Zr2Sn3S10 (P-3m1), neutral Sn vacancy (site 2 of 2), 45-atom cell, from the pure elements by DFT-LDA (remark: doubtful: it includes the strain energy of another functional's geometry) => formation energy E_f 3.2 eV
Ge2BiSb3Te8 (No. 8), neutral native antimony interstitial (Sb(i)), pure-element reservoirs, 42-atom supercell by r2SCAN meta-GGA (remark: doubtful: it includes the strain energy of another functional's geometry) => formation energy E_f 2.5 eV
HfNbZn2 (P4/mmm), neutral Zn vacancy, 32-atom cell, from the pure elements by r2SCAN meta-GGA => formation energy E_f 2.4 eV
KYRuH6 (No. 216), neutral antisite yttrium on the ruthenium sublattice (Y(Ru)), pure-element reservoirs, 72-atom supercell by HSE06 hybrid DFT => formation energy E_f 3.0 eV
HfSn2SiO8 (No. 71), neutral lithium interstitial defect (Li(i)), pure-element reservoirs, 24-atom supercell by r2SCAN meta-GGA => formation energy E_f 3.1 eV
KNa2PO3S (No. 8), neutral sulfur monovacancy (V(S)), pure-element reservoirs, 32-atom supercell by r²SCAN+rVV10 => formation energy E_f 3.5 eV
Hf2PdAg3 (No. 99), neutral antisite silver on the hafnium sublattice (Ag(Hf)) (next to 9 Ag and 1 Pd), pure-element reservoirs, 24-atom supercell by optPBE-vdW => formation energy E_f 0.5 eV
TiNiAl2 (No. 156), neutral antisite aluminum on the titanium sublattice (Al(Ti)), pure-element reservoirs, 36-atom supercell by r2SCAN meta-GGA => formation energy E_f -0.5 eV
Al5N4As (No. 8), neutral aluminum monovacancy (V(Al)) (next to 4 N), pure-element reservoirs, 30-atom supercell by DFT (PBEsol) => formation energy E_f 5.8 eV
SrZn3Sb3 (No. 148), neutral antisite zinc on the antimony sublattice (Zn(Sb)), pure-element reservoirs, 28-atom supercell by PET-OMat-S (machine-learned potential) => formation energy E_f 0.9 eV
Mn3CuAl4 (No. 123), neutral aluminum monovacancy (V(Al)) (next to 4 Al, 4 Cu and 4 Mn), pure-element reservoirs, 32-atom supercell by PET-OMat-S (machine-learned potential) => formation energy E_f 2.0 eV
ZrIn2Ga (No. 139), neutral gallium monovacancy (V(Ga)), pure-element reservoirs, 36-atom supercell by MACE-MPA-0 (machine-learned potential) => formation energy E_f 1.6 eV
Zr3Cr8Al (No. 156), neutral zirconium monovacancy (V(Zr)) (next to 12 Cr and 4 Zr), pure-element reservoirs, 36-atom supercell by r²SCAN+rVV10 => formation energy E_f 4.9 eV
Ti3Cr2C2N3 (No. 166), neutral chromium monovacancy (V(Cr)), pure-element reservoirs, 40-atom supercell by PET-OMat-S (machine-learned potential) => formation energy E_f 2.4 eV
YSc6InN8 (R3m), neutral In-on-Sc antisite (site 3 of 6), 48-atom cell, from the pure elements by r²SCAN+D3(BJ)-ATM (remark: doubtful: it includes the strain energy of another functional's geometry) => formation energy E_f 4.7 eV
Yb4Rh7Ge6 (No. 229), neutral rhodium monovacancy (V(Rh)) (4-fold site), pure-element reservoirs, 34-atom supercell by SevenNet-0 (machine-learned potential) => formation energy E_f 1.8 eV
RbCl2F (P4/mmm), neutral Li interstitial, 32-atom cell, from the pure elements by r2SCAN meta-GGA => formation energy E_f -3.0 eV
Fe2GaAl (No. 225), neutral antisite aluminum on the gallium sublattice (Al(Ga)), pure-element reservoirs, 32-atom supercell by r2SCAN meta-GGA (remark: doubtful) => formation energy E_f -0.8 eV
SnGe2 (Pmm2), neutral Ge vacancy (site 8 of 8), 24-atom cell, Sn-rich by DFT-LDA => formation energy E_f 1.6 eV
KNaSn2Cl6 (R3), neutral Na-on-Sn antisite (6-fold site), 30-atom cell, from the pure elements by DFT (PBEsol) => formation energy E_f -1.1 eV
Ba3Pt7Cu2 (R-3m), neutral Pt-on-Cu antisite, 36-atom cell, from the pure elements by DFT (PBEsol) => formation energy E_f 0.1 eV
TaNbCu2Al2 (No. 38), neutral antisite copper on the aluminum sublattice (Cu(Al)) (next to 2 Al, 4 Cu, 3 Nb and 3 Ta), pure-element reservoirs, 36-atom supercell by r2SCAN meta-GGA => formation energy E_f 1.3 eV
NbWCr2 (No. 123), neutral tungsten monovacancy (V(W)), pure-element reservoirs, 32-atom supercell by r2SCAN meta-GGA => formation energy E_f 5.1 eV
In2GaAlN4 (No. 111), neutral antisite aluminum on the gallium sublattice (Al(Ga)), pure-element reservoirs, 32-atom supercell by TPSS (remark: doubtful: it includes the strain energy of another functional's geometry) => formation energy E_f -1.9 eV
TaNbMoP3 (No. 8), neutral phosphorus monovacancy (V(P)) (next to 2 Mo, 1 Nb and 3 Ta), pure-element reservoirs, 36-atom supercell by DFT (PBEsol) => formation energy E_f 4.2 eV
RhPt3Al4 (No. 146), neutral rhodium monovacancy (V(Rh)), pure-element reservoirs, 32-atom supercell by HSE06 hybrid DFT (remark: doubtful: it includes the strain energy of another functional's geometry) => formation energy E_f 2.1 eV
Sc4Se3S (No. 65), neutral selenium monovacancy (V(Se)) (site 1 of 2), pure-element reservoirs, 32-atom supercell by DFT (PBEsol) => formation energy E_f 3.6 eV
MgZrGa6 (No. 123), neutral zirconium monovacancy (V(Zr)), pure-element reservoirs, 32-atom supercell by HSE06 hybrid DFT (remark: doubtful: it includes the strain energy of another functional's geometry) => formation energy E_f 2.5 eV
IrCu7 (No. 225), neutral antisite copper on the iridium sublattice (Cu(Ir)), supercell of 32 atoms, under copper-rich conditions by r²SCAN+SOC (remark: doubtful: it includes the strain energy of another functional's geometry) => formation energy E_f 0.1 eV
Hf2RuGe2 (No. 127), neutral ruthenium monovacancy (V(Ru)), pure-element reservoirs, 30-atom supercell by DFT (PBEsol) => formation energy E_f 2.2 eV
Cu2Ni3Ge2 (R-3m), neutral Cu vacancy, 28-atom cell, from the pure elements by SOGGA (remark: doubtful: it includes the strain energy of another functional's geometry) => formation energy E_f 1.0 eV
Ag7Cu2 (No. 12), neutral antisite copper on the silver sublattice (Cu(Ag)) (site 2 of 4), supercell of 27 atoms, under copper-rich conditions by r²SCAN+SOC (remark: doubtful: it includes the strain energy of another functional's geometry) => formation energy E_f 0.3 eV